DFT results

Calculations on V2Sn3S8Se2 [P3m1] (-3% biaxial strain in the (0001) plane) with PBE+D3(BJ) yield an out-of-plane strain normal to (0001) of 2.644 %.